crystal & symmetry & case & theory & remark & result \\
\hline
Mg$_2$AuAg & P4/mmm & Au$_\text{Ag}^{×}$ center, 32 atoms per supercell & r²SCAN & - & D(E) averaged from about 0.4 eV below to about 0.4 eV above E$_F$ 0.269 states/eV per atom \\
Ru$_2$Co$_3$ & - & (100) slab, roughly 11 Å in thickness, corresponding to a {211} face of the cubic parent & HISS & - & D(E) averaged from about 0.2 eV below to about 0.2 eV above E$_F$ 0.306 states/eV per atom; spin polarisation of the electronic states near the Fermi level -9.66 %; max. atomic spin moment m$_s$ 2.137 μB \\
SrAgIn$_2$Sn & I4mm & - & r2SCAN+SOC & - & D(E) averaged from about 0.4 eV below to about 0.4 eV above E$_F$ 0.231 states/eV per atom \\
PtN2 & Pa-3 & Mn substituting for Pt, 1 in 16 & HSE & doubtful: it includes the strain energy of another functional's geometry & substitution energy E$_{sub}$ -0.6 eV \\
LaTa$_3$O$_9$ & Pnma & La$_\text{i}^{×}$ center, 52-atom simulation cell, with respect to the elemental phases & AM05 & doubtful: it includes the strain energy of another functional's geometry & formation enthalpy -0.4 eV \\
IrSbTe & P213 & (001) surface, 12.8 Å film & HSE & - & E$_{vac}$ − E$_{VBM}$ 5.1 eV \\
MgHfZn$_2$ & P4/mmm & - & HSE & - & calculated electronic band gap 0.0 eV \\
W$_3$Mo$_3$Al$_2$ & Pmm2 & Si$_\text{Al}$ center (site 1 of 2), 1 out of 8 & r²SCAN & - & substitution energy E$_{sub}$ -0.2 eV \\
Na$_3$Mg$_2$BiO$_6$ & C2/m & Ca$_\text{Na}$ center (site 1 of 2), 1 out of 12 & HSE & - & calculated occupied-unoccupied gap 0.000 eV \\
Li$_2$Ba$_2$ThS$_5$ & C2/m & - & SevenNet-l3i5 (machine-learned potential) & - & formation energy -1.9 eV atom⁻¹ \\
LiNbO2 & P63/mmc & Pd substituting for Nb, 1 in 8 & r²SCAN & - & net spin magnetization integrated over the cell 1 μB; max. atomic spin moment m$_s$ 0.132 μB \\
scandium sesquitelluride(0001) surface & R$\bar{3}$c & 9.9-Å-thick slab & HISS+SOC & doubtful: it includes the strain energy of another functional's geometry & surface energy per unit area 0.1 J m⁻² \\